r2SCAN+rVV10 with HSE06 band edges predicts that O on Cl's site in AuCl [I41/amd] has a number of singly occupied orbitals in the 0 charge state of 1 and a number of singly occupied orbitals in the -1 charge state of 0.00.

r2SCAN predicts that the Sb_Ge-Al_Ge complex in germanium has a pairing energy ((Al_Ge-Sb_Ge) (q = 0) formed from Al_Ge (q = -1) + Sb_Ge (q = +1), positive means attraction) of 0.41 eV.

HSE06 predicts that the ScY₃O₆ (10-11) surface [R-3] (terminated by a half layer of Y, with O beneath, from the bulk band edges) has an ionisation energy of 6.26 eV.

r2SCAN+rVV10 gives GdI₂Br [C2/m] a magnetic moment per atom of 0.00 Bohr magnetons per atom.